Simulation summary

When a neutral As vacancy (next to 3 Ni) in Ba2NiAuAs2 (space group P-6m2) (24-atom cell, from the pure elements) is calculated with PET-OMat-S (machine-learned potential), the energy of formation is 2.2 eV.
We ran r2SCAN meta-GGA on the neutral C_I defect in Ba2CN2I2 (space group C2/m, #12) (28-atom simulation cell, with respect to the elemental phases) and found that its energy of formation is 7.3 eV.
We ran r2SCAN+rVV10 on the neutral Si_Cu defect (site 1 of 3) in Sr2NiCu3Si2 (space group P3m1, #156) (32-atom simulation cell, with respect to the elemental phases) (remark: doubtful: it includes the strain energy of another functional's geometry) and found that its energy of formation is 0.3 eV.
When the neutral Se_i defect in NaCr5Se8 (space group C2/m, #12) (28-atom simulation cell, with respect to the elemental phases) is calculated with r2SCAN meta-GGA, the energy of formation is 1.3 eV.
We ran r2SCAN+SOC on the neutral Sr_Ac defect in SrAc2S2H4 (space group I4/mmm, #139) (45-atom simulation cell, with respect to the elemental phases) (remark: doubtful: it includes the strain energy of another functional's geometry) and found that its energy of formation is 2.5 eV.
We ran MS-PBEl on the neutral Mg_Pt defect (next to 4 Al and 8 Pt) in MgPt6Al (space group P4/mmm, #123) (32-atom simulation cell, with respect to the elemental phases) (remark: doubtful: it includes the strain energy of another functional's geometry) and found that its energy of formation is -0.7 eV.
When a neutral Sn vacancy in Pd9AuSn2 (space group P4/mmm) (24-atom cell, from the pure elements) is calculated with LAK (remark: doubtful: it includes the strain energy of another functional's geometry), the energy of formation is 1.9 eV.
When the neutral v_O defect (next to 1 Ag, 1 Pt and 2 Sc) in ScAgPtO4 (space group Imma, #74) (28-atom simulation cell, with respect to the elemental phases) is calculated with DFT (PBEsol), the energy of formation is 2.5 eV.
When the neutral Te_Cd defect (site 1 of 4) in Cd2ZnS2Te (space group P3m1, #156) (36-atom simulation cell, with respect to the elemental phases) is calculated with MACE-MPA-0+D3(BJ) (machine-learned potential), the energy of formation is 2.4 eV.
When the neutral Br_i defect in TaCl3Br (space group Immm, #71) (30-atom simulation cell, with respect to the elemental phases) is calculated with r2SCAN+D3(BJ), the energy of formation is 1.2 eV.
When a neutral S vacancy in ScAsS (space group P4/nmm) (48-atom cell, from the pure elements) is calculated with r2SCAN meta-GGA (remark: doubtful), the energy of formation is 3.7 eV.
We ran DFT-LDA on a neutral Sc vacancy in ScPdNi4 (space group F-43m) (24-atom cell, from the pure elements) (remark: doubtful: it includes the strain energy of another functional's geometry) and found that its energy of formation is 5.7 eV.
When the neutral v_In defect (next to 4 As) in AgIn3As2S2 (space group P-4m2, #115) (32-atom simulation cell, with respect to the elemental phases) is calculated with r2SCAN meta-GGA (remark: doubtful), the energy of formation is 3.7 eV.
When the neutral Cu_Au defect (next to 8 Au and 2 Cu) in SrAu11Cu (space group P-1, #2) (26-atom simulation cell, with respect to the elemental phases) is calculated with HSE06 hybrid DFT (remark: doubtful: it includes the strain energy of another functional's geometry), the energy of formation is -0.1 eV.
When a neutral Cd interstitial in Cs2Cd2SPo2 (space group C2/m) (28-atom cell, from the pure elements) is calculated with optB88-vdW (remark: doubtful: it includes the strain energy of another functional's geometry), the energy of formation is 1.1 eV.
We ran r2SCAN+SOC on the neutral Ge_i defect in Ba2Ag4SnGe3 (space group P-4m2, #115) (30-atom simulation cell, with respect to the elemental phases) (remark: doubtful: it includes the strain energy of another functional's geometry) and found that its energy of formation is 1.2 eV.